First-principles data

Within HSE, HgMn(SeO4)2 in C2/m, monoclinic is found to have a magnitude of the largest Mn magnetic moment within atomic spheres of 4.21 Bohr magnetons. Within HSE, FeAuCl5 in P-1, triclinic is found to have a magnitude of the largest Fe magnetic moment within atomic spheres of 3.88 Bohr magnetons, a magnitude of the largest Au magnetic moment within atomic spheres of 0.24 Bohr magnetons and a magnitude of the largest Cl magnetic moment within atomic spheres of 0.19 Bohr magnetons. C14H20CuN10O8 in P-1 was studied in HSE, where its magnitude of the largest Cu magnetic moment within atomic spheres equals 0.75 Bohr magnetons. Within HSE, Rb4PtO4 in C2/m, monoclinic is found to have a magnitude of the largest Pt magnetic moment within atomic spheres of 0.71 Bohr magnetons and a magnitude of the largest O magnetic moment within atomic spheres of 0.35 Bohr magnetons. Ba2IrO6 in Fm-3m, cubic was studied in HSE, where its magnitude of the largest Ir magnetic moment within atomic spheres equals 0.41 Bohr magnetons. V2S in P4/nmm was studied in HSE, where its magnitude of the largest V magnetic moment within atomic spheres equals 1.26 Bohr magnetons. Within HSE, Na2CuMnO4 in P2/m, monoclinic is found to have a magnitude of the largest Mn magnetic moment within atomic spheres of 3.28 Bohr magnetons. Within HSE, KAgFeBr5 in C2/c, monoclinic is found to have a magnitude of the largest Fe magnetic moment within atomic spheres of 3.92 Bohr magnetons and a magnitude of the largest Br magnetic moment within atomic spheres of 0.13 Bohr magnetons. Within HSE, YbS2 in P-1, triclinic is found to have a magnitude of the largest Yb magnetic moment within atomic spheres of 0.53 Bohr magnetons. Within HSE, CoPaI6 in P-31m, trigonal is found to have a magnitude of the largest Co magnetic moment within atomic spheres of 2.10 Bohr magnetons and a magnitude of the largest Pa magnetic moment within atomic spheres of 0.17 Bohr magnetons. Within HSE, Cs2WBr6 in Fm-3m is found to have a magnitude of the largest W magnetic moment within atomic spheres of 1.35 Bohr magnetons. Li3Ni4O8 in C2/m, monoclinic was studied in HSE, where its magnitude of the largest Ni magnetic moment within atomic spheres equals 0.89 Bohr magnetons and its magnitude of the largest O magnetic moment within atomic spheres equals 0.14 Bohr magnetons.